Simulation summary

PET-OMAD-S (machine-learned potential) predicts that NbMo (Cmmm, no. 65) has a Debye temperature from elastic constants of 327.3 K. In experiments on Nb0.5Mo0.5 (alloy, bcc, Im-3m), the Debye temperature is 380 K (calorimetric).
GAM gives Cs2Ge2O3 (R-3m, no. 166) a Debye temperature from elastic constants of 223.0 K.
GAM gives YAlGa (P-6m2, no. 187) (remark: doubtful: it relaxed to a cell whose proportions differ from the given one's by over 8%) a Debye temperature from elastic constants of 485.6 K.
SevenNet-l3i5 (machine-learned potential) gives La7GaO12 (P1, no. 1) a Debye temperature from elastic constants of 314.8 K.
PET-OMat-S (machine-learned potential) predicts that Cd4Mg2Se5Te (Cm, no. 8) has a Debye temperature from elastic constants of 192.1 K.
DFT-r2SCAN predicts that LaScO3 (P21/m) has a Debye temperature from elastic constants of 414.6 K.
DFT-PBEsol gives Ba2HfZrP4 (P2/m, no. 10) a Debye temperature from elastic constants of 319.6 K.
PET-OMat-S (machine-learned potential) gives In2GaAlSb4 (Pm, no. 6) a Debye temperature from elastic constants of 210.9 K.
DFT-PBEsol predicts that KCdSbBrF5 (P1, no. 1) has a Debye temperature from elastic constants of 131.6 K.
DFT-PBEsol predicts that CaSnTeO6 (P312, no. 149) has a Debye temperature from elastic constants of 434.7 K.
DFT-PBEsol gives Ag2ZnI4 (silver tetraiodozincate) (I-4, no. 82) a Debye temperature from elastic constants of 122.2 K.
DFT-PBEsol predicts that RaPdF6 (R-3m, no. 166) has a Debye temperature from elastic constants of 248.7 K.
DFT-PBEsol gives Hf2NbAl (P4/mmm, no. 123) a Debye temperature from elastic constants of 271.6 K.
DFT-PBEsol predicts that Sc5Rh (C2/m, no. 12) has a Debye temperature from elastic constants of 352.0 K.
PET-MAD-S 1.6 (machine-learned potential) predicts that Ba2CaSnSe2S2 (P2/m) has a Debye temperature from elastic constants of 266.5 K.
DFT-r2SCAN gives GaAlPN (P-4m2, no. 115) a Debye temperature from elastic constants of 589.1 K.